r²SCAN gives Y2Ge (space group Ima2) a mass per unit volume of 5.31 g/cc, a decomposition energy (negative if stable) of 35 meV atom⁻¹, a cohesive energy E$_{c}$ of 4.83 eV per atom and a DOS(E$_{F}$) of 0.54 per eV per atom.

r²SCAN gives Ga5C4 (space group P-1) a mass per unit volume of 4.91 g/cc, a decomposition energy (negative if stable) of 36 meV atom⁻¹, a cohesive energy E$_{c}$ of 4.93 eV per atom and a DOS(E$_{F}$) of 0.14 per eV per atom.

r²SCAN gives LuFe10Ge2 (space group Immm) a largest atom-resolved magnetic moment of 2.91 μ_B, a spontaneous magnetization of 1.70 T, an absolute spin polarisation at the Fermi level of 39 % and an energy by which FM order is favored over the best competing order of 176 meV per magnetic atom.

r2SCAN+rVV10 predicts that Ca3Pm3TlGeN2 (space group R-3m) has a G of 58.1 GPa and a Young's modulus of elasticity of 138 GPa.

r²SCAN predicts that Sc9B (space group P6322) has a largest atom-resolved magnetic moment of 0.52 μ_B, a spontaneous magnetization of 0.30 T and an absolute spin polarisation at the Fermi level of 76 %.

r²SCAN predicts that La$_{2}$AlCr$_{2}$N$_{5}$ (space group Cmcm) has a calculated E$_{gap}$ of 0.00 eV.

G0W0 from r2SCAN, before the exciton gives YRhO$_{3}$ (space group Pnma) a one-shot GW bandgap before subtracting the exciton binding energy of 2.13 eV.

r²SCAN gives Nb$_{7}$WMn$_{4}$Ge$_{2}$ (space group Pmm2) a bulk elastic modulus of 163 GPa.

r2SCAN+rVV10 gives PtSb$_{2}$S$_{4}$ (space group P2$_{1}$/c) a calculated smallest direct gap of 0.80 eV.

r²SCAN predicts that ZnPdScF$_{7}$ (space group Pmmm) has a volume of 14.2 Å³ per atom.

r²SCAN gives Mg$_{2}$Nb$_{3}$W$_{5}$ (space group R$\bar{3}$m) a volume of 17.2 Å³ per atom.

r²SCAN predicts that Ti$_{3}$Cr$_{3}$Ge$_{2}$Si (space group P$\bar{6}$2m) has a net magnetization of 0.54 μB/atom.